Calculated properties

Crystal, Symmetry, System, Method, Remark, Result
amorphous In-Ga-Zn oxide (In:Ga:Zn = 1:4:1), -, "O atom (bonded to 1 In, 1 Ga and 2 Zn; 2.58 Å from the defect) at interstitial H (charge -1; as H on metal; nearest metals Ga at 1.7 Å, Zn at 1.9 Å, Zn at 2.6 Å, Ga at 3.1 Å and Ga at 3.3 Å)", HSE06 on r2SCAN geometries, "such values missed their lab check; a learned potential made the glass; usually not the lowest form at this charge; the sign means little, as η is near 1", ¹⁷O quadrupolar coupling constant C_Q -3.23 MHz
alpha-quartz SiO₂, "P3₂21, #154", "pair made of a Na interstitial and substitutional Al on the Si site, charge -1, spin 1/2, about C1 symmetry, nucleus: Al with 4 O at 1.71 to 1.78 Å, part of the defect, 3.24 Å from the atom with the most spin", HSE06, this charge is never the stable one, quadrupole coupling constant CQ(²⁷Al) 6.72 MHz; asymmetry parameter of the electric-field-gradient (EFG) tensor 0.43; N↑ − N↓ in the atom's Voronoi cell 0.001 electrons
InGaZnO4, P2/m, "Al on Zn's site next to Li on Zn's site, Ga and Zn ordered in rows, charge +1, spin 1/2, about C1 symmetry, nucleus: O with 1 Ga at 1.92 Å, 1 Li at 2.01 Å and 1 Zn at 2.04 Å, with the most spin", HSE06, -, smallest-magnitude principal value of the ¹⁷O hyperfine tensor 75.5 MHz; principal component of A(¹⁷O) with the second-largest magnitude 77.0 MHz; ¹⁷O A-tensor eigenvalue of largest magnitude -301 MHz; core correction A1c to the ¹⁷O Fermi-contact hyperfine coupling 108 MHz
gas-phase dissociation LaCp2(SiH3)⁺ (rearranged) → LaCp(SiH3) + Cp⁺, -, -, ωB97M-V//ωB97X-D3(BJ), not checked against measurements, D(0 K) 6.10 eV